Simulation summary

compound, system, theory, remark, "surface segregation energy E_seg^surf relative to substitution in bulk Rh, solute on the Rh fracture surface (negative if bound) [eV]"
"Ru at the Rh(111)‖3C-SiC(111) coincidence interface, SiC being Si-terminated", "0.75 nm² of interface per solute atom, surface cell ratio 4:3, relative rotation 30°, residual SiC strain 0.7% / 0.7%", r2SCAN, "not checked against measurements; an idealized interface, with no sites tried inside the SiC; the conductor would break within itself first", -0.10